[harmonic transition-state theory on rev-vdW-DF2] CH2CCCH2CHC* dissociation to CH2CCCHCHC* + H* at the (211) surface of iridium (remark: this method missed its lab check on barriers): log10 of the forward rate constant in s⁻¹ (200 °C) = 3.4, log10 of the forward rate constant in s⁻¹ (300 °C) = 5.2, log10 of the forward rate constant in s⁻¹ (400 °C) = 6.5, log10 of the backward rate constant in s⁻¹ (300 °C, per site at unit coverages) = 1.1
[ωB97M-V//r²SCAN+rVV10] α-cristobalite SiO2(101) with a surface Si-H density of 4.9 nm⁻², reaction Ru(tmm)(CO)3 → Ru(tmm)(CO)2* + CO (Ru(tmm)(CO)3 = tricarbonyl(trimethylenemethane)ruthenium), 1.63 nm² cell (remark: not checked against measurements): reaction energy (from the separated reactants to the separated products) = 0.94 eV
[ωB97M-V//r²SCAN+rVV10] H2Se adsorbed on hydroxylated anatase TiO2(001), with 4.7 terminal OH per nm², coverage 0.78 per nm², intact (remark: not checked against measurements; the real surface's reconstruction is left out): adsorption energy (negative if bound) = -0.35 eV
[rev-vdW-DF2] bond cleavage in MoO(NH)Cl3* yielding MoONCl3* and H* on the Mo/N-terminated (001) facet of β-phase Mo2N (remark: a much lower path may exist): N-H distance in the transition state (breaking bond) = 1.42 Å, magnitude of the transition state's imaginary frequency (rigid slab) = 1201 cm-1, net Bader charge on the adsorbate in the transition state = -1.90 e, zero-point correction to the forward barrier = -0.24 eV
[r²SCAN+rVV10] β-Ga2O3 film (C2/m phase, (001) orientation, free-standing, 5 cation layers), indexed on a 12.2 × 3.0 × 5.8 Å cell, bare (remark: not checked against measurements): effective coordination number in cation layer 1 (counted from the face with the higher vacuum level) = 3.9, effective coordination number in cation layer 2 (counted from the face with the higher vacuum level) = 4.8, effective coordination number in cation layer 3 (counted from the face with the higher vacuum level) = 4.9, effective coordination number in cation layer 4 (counted from the face with the higher vacuum level) = 4.4, effective coordination number in cation layer 5 (counted from the face with the higher vacuum level) = 3.9
[DFT-r2SCAN] heavily tellurium-doped 4H-SiC (P6_3mc) with 0.781% silicon-site substitution (3.8×10²⁰ cm⁻³), periodic array of neutral dopants, site beside 4 C (hexagonal), at the undoped r2SCAN lattice, site symmetry 3m, no spin-orbit coupling (remark: not checked against measurements; another form is close in energy, and other methods may prefer it): shift on doping of the lowest level into which the conduction band edge splits = -0.020 eV, spectral weight of the lowest level into which the conduction band edge splits = 66 %, shift on doping of the second-lowest level into which the conduction band edge splits = 0.039 eV, spectral weight of the second-lowest level into which the conduction band edge splits = 24 %
[transition-state theory on rev-vdW-DF2//r²SCAN+rVV10] non-crystalline HfO2 with 6.7 surface OH groups per square nanometer, dichlorobis(cyclopentadienyl)hafnium adsorbed on a full inhibitor layer of acetic acid (bound by AcOH + OH* → C2H3O2* + H2O; 6.7 per nm²), 1.19 nm² cell (remark: not checked against measurements; one patch of a glass that a learned potential made; with estimated vibrations): Arrhenius activation energy of molecular desorption (250 °C) = 0.72 eV, log10 of the rate constant of molecular desorption in s⁻¹ (150 °C) = 9.1, log10 of the rate constant of molecular desorption in s⁻¹ (250 °C) = 10.7, log10 of the rate constant of molecular desorption in s⁻¹ (350 °C) = 11.8
[CCSD(T)//PBE0-D3(BJ)] the gas-phase reaction Hf(nPr)(OMe)3 → Hf(OMe)3 + nPr (remark: not checked against measurements): bond dissociation enthalpy at 298 K = 300.9 kJ/mol
[rev-vdW-DF2] CH3CCHC adsorbed on Al-terminated theta-CuAl2(001) (remark: the surface itself rearranges): net Bader charge on the adsorbate = -2.71 e, work function change on adsorption (one adsorbate per 1.46 nm²) = 0.06 eV, highest harmonic wavenumber of the adsorbate = 2963 cm-1
[LC-ωPBE-D3(BJ)/SMD//B3LYP-D4] aqueous Si-N scission with HF as the etching species (Si(NH2)3-NHCH3 cluster for SiCN), 3 further explicit waters, etchant at 1 mol/L, associative path (remark: this method missed its lab check; ωB97M-V's Si-N barriers are far below those from measured etch rates): Gibbs energy barrier at 25 °C (largest rise from the reactants or any minimum reached first) = 31.3 kJ/mol, log10 of the Eyring rate per bond in s⁻¹ (25 °C, 1 mol/L of etchant) = 7.3
[r²SCAN+rVV10] 4H-structured LaAlO3, stress-free, space group P-62c (remark: not checked against measurements; the 4H hexagonal cell's phonons weren't tested): mean bond length of La = 2.660 Å, effective coordination number of La = 10.7, mean bond length of Al = 1.887 Å, effective coordination number of Al = 6
[rev-vdW-DF2] SiH2(NMe2)2 adsorbed on Ru(0001), with a quarter layer of O in hcp hollows (2×2), coverage 0.99 per nm², intact (remark: not checked against measurements; at best metastable, as a reacted form is lower in r2SCAN+rVV10; a bond of the surface opens): adsorption energy (negative if bound) = -2.47 eV
[rev-vdW-DF2//r²SCAN+rVV10] clean W(110), reaction Mo(CO)6 → Mo(CO)5* + CO* at a full inhibitor layer of 1,2,4-triazole (bound by triazole → C2H3N3*; 2.7 per nm²), 1.48 nm² cell (remark: not checked against measurements): reaction energy (from the separated reactants to the adsorbed products) = -1.50 eV
[ωB97M-V//r²SCAN+rVV10] HfCl4 adsorbed on a β-Si3N4(10-10) surface terminated with 4.5 NH2 nm⁻² and 4.5 NH nm⁻², coverage 0.76 per nm², intact (remark: not checked against measurements): adsorption energy (negative if bound) = -2.27 eV
[rev-vdW-DF2] GeCl4 adsorbed on the bare (0001) facet of Co, coverage 1.19 per nm², reacted: split into Ge (on Co) and 4 × Cl (on Co), 4 Ge-Cl bonds opened (remark: the same calculation in r2SCAN+rVV10 missed its lab check): reactive adsorption energy from the gas (negative if exothermic) = -4.97 eV
[ωB97M-V/C-PCM//B3LYP-D4] the aqueous oxidation of the Ge-Si bond of GeH(OH)2-SiH3 (a cluster model of SiGe) by H2O2, 3 further explicit waters, etchant at 1 mol/L, multistep oxidation (remark: this method missed its lab check): Gibbs energy of the fourth intermediate relative to the separated reactants (with the bond broken and nothing in its place, 25 °C) = 9.7 kJ/mol, Gibbs energy of the fifth transition state relative to the separated reactants (Ge-O forms, O-O breaks and 3 H transfers, 25 °C) = 71.7 kJ/mol, Gibbs energy of the product complex relative to the separated reactants (25 °C) = -440.4 kJ/mol